orthorhombic YTiNO2 [#24] / HSE06 / electron effective mass m*: 0.74 m0
tetragonal ordered Sc0.8Ga0.2N [#119] / vdW-DF-C09 / electron effective mass m*: 0.91 m0
CO2 [Pbcn], at 0.5 GPa / vdW-DF2 / electron effective mass m*: 0.72 m0
Cd3HgSe4 [Pmm2] / HSEsol / electron effective mass m*: 0.07 m0
CdZnTe2 [P-4m2] / AM05 / electron effective mass m*: 0.07 m0
GaBN2 [P-6m2] / LAK / electron effective mass m*: 0.63 m0
rhombohedral yttrium oxyiodide (YOI) [#166], biaxially strained by -1.2% in the (0001) plane / rev-vdW-DF2 / electron effective mass m*: 1.26 m0
In3Y4BN8 [P3m1], at 2.5 GPa / HSE06 / electron effective mass m*: 0.16 m0
cubic Ca3GeO5 [#215], biaxially strained by -1% in the (001) plane / vdW-DF2 / electron effective mass m*: 0.43 m0
monoclinic Hf2NbVO8F2 [#8] / PBEsol (remark: doubtful) / electron effective mass m*: 1.62 m0
rhombohedral Ag2TiWO6 [#146] / r²SCAN / electron effective mass m*: 1.79 m0
trigonal Al6Se5S [#156], at 0.5 GPa / rev-vdW-DF2 / electron effective mass m*: 0.43 m0
orthorhombic CsNbS3 [#38] / r²SCAN (remark: doubtful: it relaxed to a cell whose proportions differ from the given one's by over 8%) / electron effective mass m*: 0.67 m0
Li2CdSTe [P3m1], +3% biaxial strain in the (0001) plane / HSE06 / electron effective mass m*: 0.17 m0
orthorhombic ordered Cd0.6Hg0.4S [#44], (001) plane strained biaxially by +1.5%, remaining dimensions unchanged / r²SCAN / electron effective mass m*: 0.08 m0
2H-molybdenum ditelluride [#194] / rVV10 / electron effective mass m*: 0.54 m0